DFT results

Q: What does SevenNet-0 (machine-learned potential) give for Pb2RuTaO6 [P4/mmm] (at 5 GPa)?
A: The volume is 13.0 A^3/atom.